HSE06-D3(BJ)//r2SCAN+rVV10 with a CCSD(T) cluster correction predicts that the reaction O-MoCl4* + H2O2 → O-MoCl3(OOH)* + HCl (co-reactant's ligand exchange; following O-H* + MoCl5 → O-MoCl4* + HCl; the grafted Mo is bonded to one O of the surface) on α-cristobalite SiO₂(101) surface with a single-silanol density of 4.9 nm⁻² (1.63 nm² slab cell) (remark: not checked against measurements) has an adsorption energy before reaction (negative if bound) of -1.02 eV.
HSE06-D3(BJ)//r2SCAN+rVV10 gives the etch step F2(g) → 2 F (together on the site's own Ge), with the surface's Ge-Ge (the named bond) and Ge-F parted, and Ge-F formed (the first reaction of F2 near the Ge-Ge back bond of (*Ge)(*GeH)2GeF) on Ge(110):H (1 H per top Ge) (periodic slab with a lateral area of 1.36 nm²) (remark: not checked against measurements; its electronic state is in doubt) an adsorption energy before reaction (negative if bound) of -0.01 eV.